Computed values

rev-vdW-DF2 predicts that the neutral point defect Va(Sn) in SnSb2Te4 (R-3m) (supercell of 28 atoms) has an average displacement of first-nearest-neighbor atoms away from the defect site of -0.061 Å and a largest displacement magnitude among host-lattice atoms of 0.276 Å. r2SCAN meta-GGA predicts that a thin (001)-oriented layer of TiC (thickness: approx. 9 Å) has a density of states N(E) averaged over approximately EF ± 0.2 eV of 0.153 states/eV per atom.